Computed values

monoclinic KNO2 in Cm / r2SCAN / highest polar longitudinal frequency 1361 cm-1